Simulation summary

ErLi3Sb2 (P-3m1, No. 164)
functional: r²SCAN
ε_2^inter(0.5 eV): 0.06
ε_2^inter(0.75 eV): 0.01
ε_2^inter(1 eV): 0.00
ε_2^inter(1.25 eV): 2.2
ε_2^inter(1.5 eV): 5.8
ε_2^inter(2 eV): 16

BiSr2SbS5 (Cmc21, No. 36)
functional: r²SCAN+rVV10
average volume per atom: 25.8 Å³/atom

Ir4CoLa2P3 (P-4m2, No. 115)
functional: r²SCAN
shear modulus: 87.5 GPa
Young's modulus: 227 GPa
Poisson ratio: 0.30
density: 11.7 g/cm^3
B: 187 GPa
universal elastic anisotropy index: 0.07

RhNiLaAs2 (P4/nmm, No. 129)
functional: r²SCAN
remark: metallic, and in good metals electrons carry most of the heat
ratio of bulk modulus to shear modulus: 2.11
longitudinal sound velocity: 5.07 km s⁻¹
shear wave velocity: 2.73 km s⁻¹
average elastic wave velocity v_m: 3.05 km s⁻¹
characteristic Debye temperature Θ: 349 K
κ_ph,min: 0.86 W/(m K)

NiFe2(PO4)2 (P21)
functional: r²SCAN+U
a-axis electron effective mass: 3.3 mₑ

AgPd (P-6m2, No. 187)
functional: r²SCAN
V_zz at the Pd nucleus: -1.47 ×10²¹ V/m²
EFG asymmetry (Pd): 0.00
Pd quadrupolar coupling constant C_Q (absolute value): 23.5 MHz
highest-frequency Pd NQR line: 7.05 MHz
V_zz at the Ag nucleus: -3.37 ×10²¹ V/m²
EFG asymmetry (Ag): 0.00

TiBeRb2Se4 (Fddd, No. 70)
functional: r²SCAN+rVV10 shifted to the HSE06 gap
index of refraction for a-polarized light (589 nm): 2.50
RI at 589 nm (along b): 2.24
RI at 589 nm (along c): 2.21

In2Sc6O (Fm-3m, No. 225)
functional: r²SCAN
ΔE_f: -1.04 eV/atom